crystal & symmetry & method & result & experimental value \\
\hline
tetragonal potassium aluminum fluoride (K2AlF5) & P4/mmm & DFT-r2SCAN & crystallographic density Dx 2.59 g cm⁻³; cohesion energy 4.73 eV atom⁻¹ & K2AlF5 (K2AlF5-3, orthorhombic Pbcn): density = 2.97 g/cm³ (single crystal, 293 K, X-ray density, single-crystal X-ray diffraction) \\
rhombohedral iron vanadium oxide (FeVO3) & R3c & r2SCAN+rVV10 & crystallographic density Dx 5.21 g cm⁻³; formation energy ΔEcp relative to the most competing phases 21 meV per atom; cohesion energy 5.90 eV atom⁻¹; DOS at the Fermi level 0.27 per eV per atom & - \\
tetragonal barium hafnium nitride (BaHfN2) & P4/nmm & DFT-r2SCAN & crystallographic density Dx 7.96 g cm⁻³; formation energy ΔEcp relative to the most competing phases -115 meV per atom & - \\
monoclinic sodium iron oxide (Na3Fe4O8) & C2/m & DFT-r2SCAN & crystallographic density Dx 4.19 g cm⁻³; formation energy ΔEcp relative to the most competing phases 53 meV per atom; cohesion energy 4.65 eV atom⁻¹ & - \\
cubic Na3PS4 & P-43m & r2SCAN+rVV10 & crystallographic density Dx 1.23 g cm⁻³; formation energy ΔEcp relative to the most competing phases 95 meV per atom; cohesion energy 3.37 eV atom⁻¹ & Na3PS4 (cubic, I-43m): density = 2.2 g/cm³ (approximate value) \\
rhombohedral cesium potassium gold antimonide (CsK2Au3Sb2) & R-3m & DFT-r2SCAN & crystallographic density Dx 6.71 g cm⁻³; formation energy ΔEcp relative to the most competing phases -15 meV per atom; cohesion energy 2.79 eV atom⁻¹ & - \\
cubic intermetallic ReBe22 & Fd-3m & DFT-r2SCAN & crystallographic density Dx 3.37 g cm⁻³; formation energy ΔEcp relative to the most competing phases -4 meV per atom; cohesion energy 4.03 eV atom⁻¹; DOS at the Fermi level 0.15 per eV per atom & density = 3.304 g/cm³ (X-ray density) \\
monoclinic sodium molybdenum oxide (NaMo3O6) & P21/m & r2SCAN+rVV10 & crystallographic density Dx 5.42 g cm⁻³; formation energy ΔEcp relative to the most competing phases 52 meV per atom; cohesion energy 5.68 eV atom⁻¹; DOS at the Fermi level 0.18 per eV per atom & - \\
HfZrAs4 & P21/m & DFT-r2SCAN & crystallographic density Dx 8.29 g cm⁻³; formation energy ΔEcp relative to the most competing phases -1 meV per atom; cohesion energy 4.82 eV atom⁻¹; DOS at the Fermi level 0.11 per eV per atom & - \\
cubic strontium yttrium oxide (SrY2O4) & Fd-3m & r2SCAN+U & crystallographic density Dx 4.68 g cm⁻³; formation energy ΔEcp relative to the most competing phases 26 meV per atom & SrY2O4 (Pnma): density = 5.28 g/cm³ (ceramic, 298 K, bulk density of sintered sample, 98.8% dense) \\
LiZnNiF6 & P42nm & r2SCAN+U & crystallographic density Dx 4.32 g cm⁻³; formation energy ΔEcp relative to the most competing phases 17 meV per atom & - \\
tetragonal lutetium zirconium tin antimonide (Lu2Zr4SnSb2) & I4/mmm & DFT-r2SCAN & crystallographic density Dx 8.34 g cm⁻³; formation energy ΔEcp relative to the most competing phases 17 meV per atom; cohesion energy 5.15 eV atom⁻¹; DOS at the Fermi level 0.98 per eV per atom & - \\